Simulation summary

Crystal	Symmetry	System	Theory	Remark	E_surf [J m-2]
Y3Ru2Ni	P4/mmm	(110) surface, 9.5 Å film	r²SCAN+rVV10	-	1.87
ZrTiC2(11-20)	No. 166	9.5 Å film	HSE06	doubtful: it includes the strain energy of another functional's geometry	3.53
Pt2CuGa(100)	No. 139	6.0 Å film	LDA	doubtful: it includes the strain energy of another functional's geometry	2.23
LaRhAsF(101)	No. 129	10.9 Å film	r2SCAN	-	1.09
LaTaSi3(11-20)	No. 194	9.3 Å film	r²SCAN+SOC	doubtful: it includes the strain energy of another functional's geometry	1.72
NiAs-type barium oxide(10-10)	-	6.5 Å film	BLYP	doubtful: it includes the strain energy of another functional's geometry	0.64
BaSrPt(110)	No. 216	15.8 Å film	r2SCAN	-	0.49
CaPt2(10-10)	No. 194	9.3 Å film	SevenNet-l3i5 (machine-learned potential)	-	1.00
Hf2CuIn(100)	No. 139	4.4 Å film	PBEsol	-	1.73
Ta2Nb4CN5(100)	No. 12	16.9 Å film	PET-OMAD-S (machine-learned potential)	-	2.28
Ca3AgGa3Sn2(10-10)	No. 189	18.8 Å film	r2SCAN	-	0.81
NaTl2AlF6(110)	No. 225	8.8 Å film	vdW-DF3-opt2	doubtful: it includes the strain energy of another functional's geometry	0.47
Fe3Pt	P63/mmc	(10-10) surface, 11.2 Å film	PBEsol	-	2.28
HfCu2(10-11)	No. 191	11.2 Å film	MACE-MPA-0 (machine-learned potential)	-	1.46
PtPdZn4(100)	No. 12	8.1 Å film	PET-OMat-S (machine-learned potential)	-	0.83
Ta5Rh(010)	No. 65	13.6 Å film	r²SCAN+SOC	doubtful: it includes the strain energy of another functional's geometry	3.00